{"formula": "splitting of chemisorbed SiCl4 into adsorbed SiCl3 and a chlorine adatom on Si-terminated CoSi2(111)", "xc": "optB88-vdW//rev-vdW-DF2", "remark": "not checked against measurements", "reaction energy (each species adsorbed separately) [eV]": -0.73}
{"formula": "bare W(110)", "case": "HfCl4 adsorbed on a full inhibitor layer of butanethiol (bound by BuSH → C4H9* + S* + ½ H2; 2.7 per nm²), less one molecule per cell,, 1.48 nm² cell", "xc": "rev-vdW-DF2//r²SCAN+rVV10", "remark": "not checked against measurements", "molecular adsorption energy (negative if bound) [eV]": -1.88}
{"formula": "amorphous indium zinc oxide with an atomic In:Zn ratio of 5:1", "case": "In atom (bonded to 6 O at 2.13 to 2.20 Å), quenched structure 2, no defects", "xc": "r²SCAN with semicore states", "remark": "such values missed their lab check, which had only other elements; a learned potential made the glass", "quadrupole coupling C_Q of ¹¹⁵In [MHz]": -84}
{"formula": "gas-phase reaction Hf(CH3O)3Cp + Si(NH2)4 → Hf(CH3O)3(NH2) + Si(NH2)3(cyclo[CHCHCHCHCH])", "case": "second reactant: a molecular model of an amino group; surface modeled: silicon nitride", "xc": "PBE0-D3(BJ)//ωB97X-D3(BJ)", "remark": "not checked against measurements; another of the model's groups binds in the highest saddle, which may lie too low", "transition-state enthalpy at 298 K (relative to the separated reactants, singlet path, step 1 of 2) [kJ/mol]": 78.4}
{"formula": "electron-impact fragmentation of FeI(CO)3 gas into the anion FeI(CO)2⁻ and the cation CO⁺", "xc": "r²SCAN-D4//ωB97X-D3(BJ)", "remark": "not checked against measurements; the double hybrid and the other functionals disagree; a ground state's spin is unsure", "thermochemical threshold energy at 0 K [eV]": 12.62}
{"formula": "bare (110) face of NiAl", "case": "reacted HI (split into I (on Al and Ni) and H (on Ni)), adsorbate coverage of 1.08 per nm²", "xc": "r²SCAN on r²SCAN+rVV10 geometries", "remark": "other products may be lower", "work function with the adsorbate [eV]": 4.53}
{"formula": "LaTe2", "sg": "Pma2, no. 28", "case": "r2SCAN-relaxed structure, b < a < c", "xc": "PBEsol + Boltzmann transport with a constant mean free path", "remark": "the same calculation in r2SCAN missed its lab check; without dispersion, so weakly bound layers or chains may lie too far apart; so anisotropic that a polycrystal's value can lie far from the mean", "ordinary weak-field Hall coefficient at 295 K (negative if electron-like) (field along a) [×10⁻¹⁰ m³/C]": -190, "ordinary weak-field Hall coefficient at 295 K (negative if electron-like) (field along b) [×10⁻¹⁰ m³/C]": -108, "ordinary weak-field Hall coefficient at 295 K (negative if electron-like) (field along c) [×10⁻¹⁰ m³/C]": 81.4, "ordinary weak-field Hall coefficient at 295 K (negative if electron-like) (averaged over directions) [×10⁻¹⁰ m³/C]": -72.4}
{"formula": "(111) face of germanium capped with fluorine atoms", "case": "reaction H2(g) + F* → H* + HF(g) (exchange with a surface group; the two bonds swap partners) at a surface Ge atom, surface supercell of 1.25 nm²", "xc": "r²SCAN+rVV10", "remark": "not checked against measurements", "activation barrier (from the adsorbed state) [eV]": 1.57, "transition-state energy (relative to the separated reactants) [eV]": 1.53}
{"formula": "the (11-26)[1-100] symmetric tilt grain boundary in hcp Os", "xc": "RPBE", "remark": "not checked against measurements", "work of separation [J/m²]": 4.83}
{"formula": "gas-phase reaction BMe2(NEtMe) → BMe2 + NEtMe", "xc": "PBE0-D3(BJ)", "remark": "not checked against measurements", "bond dissociation enthalpy at 298 K [kJ/mol]": 494.5, "reaction entropy at 298 K and 1 bar [J/(mol K)]": 201}
{"formula": "4H-SiC", "case": "gallium atom occupying a silicon lattice site neighboring interstitial carbon, 4H polytype, charge state -1, point group Cs", "xc": "RPBE at r²SCAN's lattice", "bond length C-C (at the defect) [Å]": 1.355}
{"formula": "LaCu2Ge2", "sg": "I4/mmm, no. 139", "case": "relaxed using the r2SCAN functional", "xc": "DFT-r2SCAN", "ballistic conductance per area (across the (001) plane) [×10¹⁵ S/m²]": 0.505, "ballistic conductance per area (across the (100) plane) [×10¹⁵ S/m²]": 0.458, "ballistic conductance per area (across the (110) plane) [×10¹⁵ S/m²]": 0.438, "ballistic conductance per area (across the (101) plane) [×10¹⁵ S/m²]": 0.474, "ballistic conductance per area (across the (111) plane) [×10¹⁵ S/m²]": 0.451}
{"formula": "slab model of the cubic ZrO2 (111) surface (Fm-3m, free-standing, 5 cation layers)", "case": "4 H2O adsorbed on each surface per 45 Å² cell", "xc": "r²SCAN+rVV10", "remark": "this method missed its lab check; the film left that phase as it relaxed, and what it became depends on the search; the bare film was held to its symmetry", "energy change from the bare film (per H2O taken up, negative if favorable) [eV]": -1.288}
{"formula": "parallel-stacked bilayer GaS halfway between the AbbA BccB and AbbA CaaC stackings", "case": "bottom-up stacking notation, uppercase anions, clamped-ion calculation with symmetric dual-gate doping and 300 K carriers", "xc": "rev-vdW-DF2", "remark": "not checked against measurements", "electronic free energy relative to AbbA BccB stacking with 3×10¹³ holes per cm² [meV per unit cell]": 13.69, "electronic free energy relative to AbbA BccB stacking with 1×10¹³ holes per cm² [meV per unit cell]": 13.51, "electronic free energy relative to AbbA BccB stacking with 0.3×10¹³ holes per cm² [meV per unit cell]": 13.39, "electronic free energy relative to AbbA BccB stacking with no carriers [meV per unit cell]": 13.33, "electronic free energy relative to AbbA BccB stacking with 0.3×10¹³ electrons per cm² [meV per unit cell]": 13.35, "electronic free energy relative to AbbA BccB stacking with 1×10¹³ electrons per cm² [meV per unit cell]": 13.39}
{"formula": "AlH(iPr-amd) adsorbed on Al-terminated θ-CuAl2(001)", "case": "iPr-amd: N,N'-diisopropylacetamidinate", "xc": "optB88-vdW//rev-vdW-DF2", "remark": "the same calculation in rev-vdW-DF2 missed its lab check", "formation energy (against Al(s), CH4(g), NH3(g) and H2(g)) [eV]": 4.29}
{"formula": "the reaction HN(CH3)2* → N(CH3)2* + H* on Co/Si-terminated CoSi(100)", "xc": "r²SCAN+rVV10//rev-vdW-DF2", "remark": "the same calculation in rev-vdW-DF2 missed its lab check; the slab's lower magnetic state isn't used", "activation barrier from the adsorbed reactant [eV]": 1.17, "energy of the transition state relative to the gas-phase reactant [eV]": -0.47}
{"formula": "amorphous phase of In-Ga-Zn-O with 3:1:2 cation stoichiometry", "case": "Ga atom (neighbours O at 1.87, 1.88, 1.91 and 2.08 Å; H at 1.77 Å; nearest metal In at 3.11 Å; 1.77 Å from the defect) at interstitial H (charge -1; as H on metal; nearest metals Ga at 1.8 Å, In at 1.8 Å, Zn at 2.9 Å, In at 3.0 Å and In at 3.3 Å)", "xc": "LAK ΔSCF on r²SCAN geometries", "remark": "not checked against measurements; a learned potential made the glass; usually not the lowest form at this charge; without the cell's charged background, about 0.2 eV higher per unit of positive charge", "core-level Ga 2p binding-energy shift (relative to its element's mean in the defect-free film) [eV]": 0.20}
{"formula": "Zn and Hf co-doped wurtzite AlN (8.33% and 8.33% of cation sites, respectively)", "case": "(0001) epitaxial film, -2% biaxial strain, alloy modeled by one Al40Zn4Hf4N48 SQS", "xc": "r²SCAN+rVV10", "mean Bader charge of Al [e]": 2.50, "mean Bader charge of Zn [e]": 1.09, "mean Bader charge of Hf [e]": 2.31, "mean Bader charge of N [e]": -2.37}
{"formula": "O-covered RuAl(110) at a coverage of 4.0 O atoms/nm², starting from the clean surface", "case": "reaction O(g) → O(surface), cell area 1.00 nm²", "xc": "r²SCAN+rVV10", "remark": "this method missed its lab check; r2SCAN+rVV10's magnetism here may be an artefact; this coverage is unstable against its neighbours, or a lower structure was missed", "mean reaction energy (from zero up to this coverage) [eV]": -6.13}
{"formula": "hydroxylated m-HfO2(-111) with terminal and bridging OH coverages of 2.3 and 2.3 nm⁻²", "case": "surface Hf atom (bonded to 6 O, and to O of the adsorbate; 1.8 Å below the adsorbate-free surface's top heavy atom) beside intact adsorbed EtOH, adsorbate coverage of 0.76 per nm²", "xc": "HSE06 ΔSCF on r²SCAN+rVV10 geometries", "remark": "its lab check passed, but had no case like this; its calibration, in a metal, may not carry over; less sure for a transition metal in a compound", "core-level Hf 4f7/2 binding energy (from the vacuum level of the adsorbate-free surface, calibrated to one measured line) [eV]": 21.49}
{"formula": "splitting of chemisorbed SiCl2F2 into adsorbed SiClF2 and a chlorine adatom on Si-terminated TaSi2(10-12)", "xc": "optB88-vdW//rev-vdW-DF2", "remark": "not checked against measurements", "reaction energy (each species adsorbed separately) [eV]": -0.84}
{"formula": "D88 Zr5Si3", "xc": "RPBE//rev-vdW-DF2", "remark": "not checked against measurements", "harmonic free energy of formation at 200 °C [eV/atom]": -0.794, "harmonic free energy of formation at 300 °C [eV/atom]": -0.790, "harmonic free energy of formation at 400 °C [eV/atom]": -0.786}
{"formula": "rhombohedral ScF3", "sg": "R-3c, no. 167", "xc": "optB88-vdW//rev-vdW-DF2", "remark": "not checked against measurements; has imaginary modes", "formation energy [eV/atom]": -4.15, "experiment": "ScF3 (Pm-3m): formation enthalpy = -389.4 kcal/mol (298 K)"}
{"formula": "alpha-quartz SiO2", "sg": "P3221", "case": "C on Si's site next to S on O's site, charge 0", "xc": "DFT-r2SCAN", "remark": "such values missed their lab check", "initial-state O 1s binding-energy shift from the perfect crystal (mean over 2 atoms 1.9 Å from the defect's centre) [eV]": 0.62, "initial-state O 1s binding-energy shift from the perfect crystal (one atom 2.0 Å from the defect's centre) [eV]": 0.69, "initial-state O 1s binding-energy shift from the perfect crystal (one atom 3.2 Å from the defect's centre) [eV]": 0.04, "initial-state O 1s binding-energy shift from the perfect crystal (one atom 3.3 Å from the defect's centre, the lower in value of 2 sorts there) [eV]": 0.06, "initial-state O 1s binding-energy shift from the perfect crystal (one atom 3.3 Å from the defect's centre, the higher in value of 2 sorts there) [eV]": 0.22, "initial-state O 1s binding-energy shift from the perfect crystal (mean over 2 atoms 3.6 Å from the defect's centre) [eV]": 0.07}